Computed values

1. Sr2CaAlO4F (P4/mbm): HSEsol calculated min. direct gap 6.40 eV, density ρ 4.62 g cm⁻³, signed distance to the hull of all other phases (positive above) 11 meV atom⁻¹
2. TlPbY15Ni15O56 (C2/m): r²SCAN+U density ρ 6.09 g cm⁻³
3. Zr3GeO8 (I-42m), (001) surface: DFT-r2SCAN (remark: with the H2O split) H2O adsorption energy -1.29 eV
4. Co7Zn2 (C2/m): DFT-r2SCAN magnetization M 1.37 μB/atom